First-principles data

adsorbed CH3CNHCH2 on Ru(0001) | RPBE//rev-vdW-DF2 (remark: the same calculation in rev-vdW-DF2 missed its lab check) | energy of formation from CH4(g), NH3(g) and H2(g) 3.91 eV
CH3CH adsorbed on Ir(211) | rev-vdW-DF2 (remark: this method missed its lab check) | ΔE_form (ref. CH4(g) and H2(g)) 0.53 eV
atomic hydrogen adsorbed on Si-terminated NbSi2(10-12) | RPBE//rev-vdW-DF2 (remark: the same calculation in rev-vdW-DF2 missed its lab check) | formation energy E_f with respect to gaseous H2 -0.32 eV
interstitial N2 in amorphous InGaZnO_x (In:Ga:Zn = 2:3:1), relative to N2 gas with E_F at the conduction band minimum, for a void-adjacent site whose q = 0 configuration is N2 bound end-on to Zn at 2.23 Å, distal N not metal-bound | DD-PBE0 (remark: a learned potential made the glass; not checked against measurements; without dispersion; one site in one model) | formation energy in charge state 0 2.25 eV
MoONCl3 adsorbed on Mo/N-terminated β-Mo2N(001) | r2SCAN+rVV10//rev-vdW-DF2 (remark: the same calculation in rev-vdW-DF2 missed its lab check; some starts fell apart, so it may be short-lived) | reaction energy of formation from solid molybdenum and the gases HCl, NH3, H2O and H2 -5.48 eV
SiH adsorbed on CoSi(100) exposing both Co and Si atoms | optB88-vdW//rev-vdW-DF2 (remark: the same calculation in rev-vdW-DF2 missed its lab check) | ΔE_form (ref. SiH4(g) and H2(g)) -0.30 eV
interstitial oxygen in amorphous indium gallium oxide (In:Ga = 2:1), at a site where it rests at charge 0 as a peroxide ion, with O bonded to In at 2.26 Å, In at 2.35 Å, and O bonded to Ga at 1.93 Å, In at 2.21 Å, In at 2.40 Å, Fermi level at the conduction band minimum, against ½O2 | HSE06 (remark: a learned potential made the glass; not checked against measurements, and a related check on crystals missed; a single hole may be bound too weakly; one site in one model) | formation energy in charge state -1 0.20 eV
interstitial O2 in amorphous InGaZnO_x (In:Ga:Zn = 2:1:3), at a site beside a void where it rests at charge 0 as a triplet O2 molecule, with O bonded to Zn at 2.32 Å, and O bonded to Zn at 2.35 Å, Fermi level at the conduction band minimum, against O2 gas | r2SCAN (remark: a learned potential made the glass; not checked against measurements, and a related check on crystals missed; without dispersion; one site in one model; includes a lasting rearrangement of the glass) | formation energy in charge state 0 1.40 eV
adsorbed W(CH3)2(CH) on W(110) | rev-vdW-DF2 (remark: this method missed its lab check) | formation energy, ΔE_form, using solid W, CH4 gas and H2 gas as references 1.24 eV
OH adsorbed on Mo(110) precovered with 7.1 F per nm², 1.12 nm² cell | optB88-vdW//rev-vdW-DF2 (remark: the same calculation in rev-vdW-DF2 missed its lab check on clean surfaces) | ΔE_form (ref. H2O(g) and H2(g)) -1.24 eV | ΔΔE_ads vs. clean surface (positive = weaker binding) 0.23 eV
CH3NC(CH3)NCH2O adsorbed on Cu(111) | RPBE//rev-vdW-DF2 (remark: the same calculation in rev-vdW-DF2 missed its lab check) | E_form using CH4, NH3, H2O and H2 gases as references 6.95 eV
cyclo[CH(O)CHCHCHCH] adsorbed on Rh(111) precovered with 9.9 O per nm², simulation cell of 1.01 nm² in the surface plane | r2SCAN+rVV10//rev-vdW-DF2 (remark: the same calculation in rev-vdW-DF2 missed its lab check on clean surfaces; the layer rearranges into a higher form than its reference, and a lower one may exist; the search may have missed a lower arrangement of the layer; the slab's lower magnetic state isn't used) | energy of formation from H2O(g), CH4(g) and H2(g) 7.14 eV | ΔΔE_ads vs. clean surface (positive = weaker binding) 1.86 eV